DFT results

rev-vdW-DF2 gives an ordered monolayer of the alcohol C8H18O (R-OH → RO* + ½ H2, R = octyl) on bare Ir(111) (3.93 molecules per nm², 1 per cell) (remark: not checked against measurements) a work function of the uncoated surface of 5.78 eV. optB88-vdW on rev-vdW-DF2 geometries predicts that an ordered monolayer of the phosphonic acid C18H39O3P (R-PO(OH)2 → RPO3H* + ½ H2, R = octadecyl) on clean copper (110) surface (grafting density 3.19 molecules/nm², 2 per simulation cell) (remark: not checked against measurements; noisy by about 0.05 eV) has a work function of the uncoated surface of 4.75 eV. r2SCAN+rVV10 on rev-vdW-DF2 geometries predicts that an ordered monolayer of the carboxylic acid C12H24O2 (R-COOH → RCOO* + ½ H2, R = undecyl) on clean aluminum (111) surface (grafting density 3.63 molecules/nm², 1 per simulation cell) (remark: not checked against measurements) has a work function of the uncoated surface of 4.17 eV.